First-principles data

compound, space group, case, method, remark, result
Ge, -, "Mg at an interstitial site, in the lowest form on its migration path", r2SCAN, this method missed its lab check, "V_rel (q = +2, EF = VBM) 19.9 Å3; Ω_rel for q = +2 with EF at the conduction-band minimum 34.8 Å3"
reaction of [GeCl3(OH)3]²⁻ with Cl⁻ and H⁺ in water to give [GeCl4(OH)2]²⁻ and H2O, -, -, PBE0-D3(BJ)/SMD//B3LYP-D4 with no outer waters and a literature proton hydration energy, "not checked against measurements, and ωB97M-V/SMD's mean absolute error on binding constants is 8.1 log units", decimal logarithm of the equilibrium constant K at 25 °C 8.7
gas-phase silylation CoCp2 + SiH4 → Co(SiH3)Cp + CpH, -, -, PW6B95-D3(BJ)//ωB97X-D3(BJ), not checked against measurements, reaction enthalpy ΔHr (298 K) 147.8 kJ/mol
interstitial Sn atom in sp²-bonded a-BN, -, "charge +1, mean over cells", r2SCAN+rVV10 on r2SCAN geometries, "not checked against measurements; the glass is a bond-switching model; a lower path may be missing; may be too low, as a lower state was found; charge or spin leaves the guest in some cells", "effective migration barrier over 10 Å, measured from the lowest site 3.38 eV"
adsorbate-free Ir (111) facet, -, "Si atom (bonded to N and 3 C) of intact adsorbed SiMe3(NMe2), coverage 0.98 per nm²", PBEsol ΔSCF on r2SCAN+rVV10 geometries, not checked against measurements, "core-level Si 2p3/2 binding-energy shift (relative to Si bonded to N and 3 C in gaseous SiMe3(NMe2), after adding the adsorbate-free surface's work function) 0.49 eV"
O(2×1)/Mo(110) with threefold-hollow adsorption at θ_O = 0.5, -, "Hf atom (bonded to 4 Cl, and to 2 O of the surface) of intact adsorbed HfCl4, coverage 0.89 per nm²", r2SCAN on r2SCAN+rVV10 geometries, "at best metastable, as a reacted form is lower", "Bader charge on Hf in the ground state 2.45 e; net Bader charge of the core-ionized hafnium atom, core-hole charge included 2.32 e; extra electrons in the adsorbate's Bader volumes with the core hole relative to the ground state (overestimate of charge transfer) 0.86"
monoclinic ZrO2, P21/c, "Pt at an interstitial site, in the growth that favours it most, with chemical potentials relative to the elements of 0 eV for Pt", r2SCAN with HSE06 band edges, a lower state may be missing; an unsure finite-size correction; not checked against measurements, "E_f(q = +3, EF = E_VBM) -2.46 eV"
a-InGaZnO4 obtained at a quenching rate of 270 K ps⁻¹, -, "O atom (bonded to 2 In and 1 Ga; to 3 In and 1 Ga without the defect; 2.29 Å from the defect) at an O vacancy (charge 0; the missing O was bonded to 1 In and 2 Ga; nearest metals Ga at 1.7 Å, In at 2.0 Å, Ga at 2.1 Å, Ga at 3.0 Å and Zn at 3.3 Å)", HSE06 on r2SCAN geometries, such values missed their lab check; a learned potential made the glass, nuclear quadrupole coupling constant C_Q of ¹⁷O 4.36 MHz
gaseous SiF3(acac), -, name: (acetylacetonato)trifluorosilane, B2GP-PLYP-D3(BJ)//ωB97X-D3(BJ), not checked against measurements, first vertical ionization energy 10.10 eV; adiabatic ionization potential with rearrangement of the cation 9.44 eV; vertical EA 0.65 eV; AEA 1.11 eV; vertical detachment energy of the anion 1.51 eV
"initially bare cubic TaN(100), after adsorbing 7.8 Cl per nm²", -, 0.77 nm² cell, r2SCAN+rVV10, from a provisional projection; r2SCAN+rVV10's magnetism here may be an artefact; the starting surface has a lower form, "average Cl–Ta ICOHP of added Cl bonded to 1 Ta -5.63 eV; ⟨ICOBI⟩(Cl–Ta), added Cl, CN_Ta = 1 0.93"
4H-SiC, -, "Au replacing C, 4H polytype, hexagonal (h) C site, charge +1, no free-carrier scattering, 1e20 defects/cm³", r2SCAN + T-matrix and Boltzmann transport, this method missed its lab check on dopants that give free carriers; the defect's scattering is probably a little low, lattice thermal conductivity perpendicular to the c axis at 300 K 80.1 W/m·K; lattice contribution to the thermal conductivity in the c direction at 300 K 76.0 W/m·K
beta-Si3N4, P63/m, "Zn on Si's site, net spin 2 μB at charge 0 and 1 μB at charge -1", HISS, such values missed their lab check, "Franck–Condon relaxation energy in charge state 0 after a vertical transition from charge state -1 0.81 eV; Huang–Rhys factor in charge state 0, starting from the geometry of charge state -1 12; effective vibrational energy ħΩ of the charge 0 state along the 0/-1 configuration coordinate 59 meV; Franck–Condon relaxation energy in charge state -1 after a vertical transition from charge state 0 0.95 eV; Huang–Rhys factor in charge state -1, starting from the geometry of charge state 0 13; effective vibrational energy ħΩ of the charge -1 state along the 0/-1 configuration coordinate 66 meV"